DFT results

DFT-r2SCAN predicts that PtCa2Si2 (space group C2/m) has a hyperbolic bandwidth of 0.00 eV and an avg. Im ε_inter for λ from 800 to 2500 nm of 29.
r2SCAN+rVV10 shifted to the HSE06 gap gives C11H14N4O2 (space group P1) a n (λ = 589 nm, E at 23° to a) of 1.66, a n(589 nm) at 38° from c of 1.69 and a refractive index at 589 nm in a direction 11° from the b axis of 1.70.
r2SCAN+rVV10 shifted to the HSE06 gap predicts that CuTlCsCl4 (space group P2_1/m) has a calculated absorption edge offset above Eg of 0.03 eV, a lowest photon energy with direct absorption coefficient α_dir ≥ 10 μm⁻¹ of 2.10 eV and an ideal solar conversion efficiency of a 0.5 micron thick PV cell without phonon-assisted absorption of 21.3 %.
DFT-r2SCAN predicts that AlMgYGe2 (space group P3m1) has a CIELAB lightness of 73, a CIE a* of 2, a b* of -7 and a metric chroma C*ab of 7.
DFT-r2SCAN predicts that CuRh9W2 (space group P4/mmm) has a N(EF) including spin-orbit coupling of 0.62 per eV per atom and an E_coh with spin-orbit coupling of 5.71 eV atom⁻¹.
DFT-r2SCAN gives Pt8Fe2Ti (space group C2/m) a formation energy of -0.48 eV atom⁻¹.
DFT-r2SCAN gives Ac2Cu2O5 (space group C2/m) a magnetic moment of 0.00 μB/atom.
DFT-r2SCAN predicts that Pt5NiMg4 (space group P4/mmm) has a relative change in magnetic moment per unit volumetric strain, (dM/M)/(dV/V) of 0.80 and a bulk modulus of elasticity of 150 GPa.